First-principles data

According to phonons alone in r2SCAN, at 300 K, the Co-Rh-Ga compound CoRhGa6 (Cmmm, orthorhombic) (spin-orbit: if heavy) has a phonon-limited electrical resistivity at 300 K of 152.49 μΩ·cm and an electron MFP at 300 K (r²SCAN, incl. SOC correction if any) of 2.8 nm.
At the the Boltzmann equation for a metal (on r2SCAN's electron-phonon coupling, with PBEsol's spin-orbit correction) level, Li3Pt4Ge (I4/mmm) (spin-orbit: if heavy) shows a phonon-limited electrical resistivity at 300 K of 4.50 μΩ·cm, a phonon-limited resistivity at 300 K along the most conductive direction (r2SCAN, with any spin-orbit correction) of 4.37 μΩ·cm, a ρ_max/ρ_min over directions (r2SCAN, SOC-corrected where applicable) of 1.05, an electron MFP at 300 K (r²SCAN, incl. SOC correction if any) of 46.5 nm, a Drude relaxation time at 300 K (r2SCAN, with any spin-orbit correction) of 37.7 fs and a 300 K resistivity of 8-nm-wide square nanowires from r2SCAN, corrected for spin-orbit interaction where applicable of 27.0 μΩ·cm.
According to phonons alone in r2SCAN, at 300 K, Sc3S4 (scandium sulfide) (Pm-3m, cubic) (spin-orbit: if heavy) has a phonon-limited electrical resistivity at 300 K of 22.62 μΩ·cm and an electron MFP at 300 K (r²SCAN, incl. SOC correction if any) of 10.6 nm.
According to phonons alone in r2SCAN, at 300 K, MgSc2B4N (R-3m, rhombohedral) (spin-orbit: if heavy) has a phonon-limited electrical resistivity at 300 K of 16.48 μΩ·cm and an electron MFP at 300 K (r²SCAN, incl. SOC correction if any) of 14.6 nm.
At the phonons alone in PBEsol, with the spins held in order, at 300 K level, the Co-Ni compound Co2Ni (Pnma, orthorhombic) shows a phonon-limited electrical resistivity at 300 K of 2.44 μΩ·cm and an electron mean free path due to electron-phonon scattering at 300 K of 63.6 nm.
According to phonons alone in r2SCAN, at 300 K, CaNiH3 (Pm-3m) (spin-orbit: if heavy) has a phonon-limited electrical resistivity at 300 K of 2.56 μΩ·cm and an electron MFP at 300 K (r²SCAN, incl. SOC correction if any) of 59.7 nm.
At the phonons alone in r2SCAN, at 300 K level, YAlB4 (yttrium aluminum boride) (Cmmm, orthorhombic) (spin-orbit: if heavy) shows a phonon-limited electrical resistivity at 300 K of 11.01 μΩ·cm and an electron MFP at 300 K (r²SCAN, incl. SOC correction if any) of 23.5 nm.
At the phonons alone in PBEsol, with the spins held in order, at 300 K level, TiMn2B4 (titanium manganese boride) (Immm, orthorhombic) shows a phonon-limited electrical resistivity at 300 K of 18.03 μΩ·cm and an electron mean free path due to electron-phonon scattering at 300 K of 8.6 nm.
According to phonons alone in r2SCAN, at 300 K, ScTiB4 (scandium titanium boride) (Pmmm, orthorhombic) (spin-orbit: if heavy) has a phonon-limited electrical resistivity at 300 K of 8.74 μΩ·cm and an electron MFP at 300 K (r²SCAN, incl. SOC correction if any) of 16.5 nm.
At the phonons alone in r2SCAN, at 300 K level, Ti2PN (P63/mmc, hexagonal) (spin-orbit: if heavy) shows a phonon-limited electrical resistivity at 300 K of 21.28 μΩ·cm and an electron MFP at 300 K (r²SCAN, incl. SOC correction if any) of 15.0 nm.
According to the Boltzmann equation for a metal (on r2SCAN's electron-phonon coupling, with PBEsol's spin-orbit correction), NaCl-type PaC (spin-orbit: if heavy) has a phonon-limited electrical resistivity at 300 K of 22.86 μΩ·cm, a phonon-limited resistivity at 300 K along the most conductive direction (r2SCAN, with any spin-orbit correction) of 22.86 μΩ·cm, a ρ_max/ρ_min over directions (r2SCAN, SOC-corrected where applicable) of 1.00, an electron MFP at 300 K (r²SCAN, incl. SOC correction if any) of 4.1 nm, a Drude relaxation time at 300 K (r2SCAN, with any spin-orbit correction) of 7.3 fs and a 300 K resistivity of 8-nm-wide square nanowires from r2SCAN, corrected for spin-orbit interaction where applicable of 31.0 μΩ·cm.
According to phonons alone in r2SCAN, at 300 K, PdCuBe4 (F-43m) (spin-orbit: if heavy) has a phonon-limited electrical resistivity at 300 K of 7.03 μΩ·cm and an electron MFP at 300 K (r²SCAN, incl. SOC correction if any) of 15.2 nm.
According to phonons alone in PBEsol, with the spins held in order, at 300 K, HfMnCo2 (Fm-3m) has a phonon-limited electrical resistivity at 300 K of 13.59 μΩ·cm and an electron mean free path due to electron-phonon scattering at 300 K of 21.2 nm.
According to phonons alone in r2SCAN, at 300 K, Ti2B2C (P63/mmc, hexagonal) (spin-orbit: if heavy) has a phonon-limited electrical resistivity at 300 K of 8.91 μΩ·cm and an electron MFP at 300 K (r²SCAN, incl. SOC correction if any) of 32.8 nm.
According to the Boltzmann equation for a metal (on r2SCAN's electron-phonon coupling, with PBEsol's spin-orbit correction), ScHf2ZrC4 (scandium hafnium zirconium carbide) (R-3m, rhombohedral) (spin-orbit: if heavy) has a phonon-limited electrical resistivity at 300 K of 11.39 μΩ·cm, a phonon-limited resistivity at 300 K along the most conductive direction (r2SCAN, with any spin-orbit correction) of 10.03 μΩ·cm, a ρ_max/ρ_min over directions (r2SCAN, SOC-corrected where applicable) of 1.56, an electron MFP at 300 K (r²SCAN, incl. SOC correction if any) of 14.3 nm, a Drude relaxation time at 300 K (r2SCAN, with any spin-orbit correction) of 22.3 fs and a 300 K resistivity of 8-nm-wide square nanowires from r2SCAN, corrected for spin-orbit interaction where applicable of 27.0 μΩ·cm.
At the the Boltzmann equation for a metal (on r2SCAN's electron-phonon coupling, with PBEsol's spin-orbit correction) level, Mg2TaN2 (magnesium tantalum nitride) (P63/mmc, hexagonal) (spin-orbit: if heavy) shows a phonon-limited electrical resistivity at 300 K of 17.04 μΩ·cm, a phonon-limited resistivity at 300 K along the most conductive direction (r2SCAN, with any spin-orbit correction) of 11.44 μΩ·cm, a ρ_max/ρ_min over directions (r2SCAN, SOC-corrected where applicable) of 71.54, an electron MFP at 300 K (r²SCAN, incl. SOC correction if any) of 12.7 nm, a Drude relaxation time at 300 K (r2SCAN, with any spin-orbit correction) of 15.6 fs and a 300 K resistivity of 8-nm-wide square nanowires from r2SCAN, corrected for spin-orbit interaction where applicable of 20.3 μΩ·cm.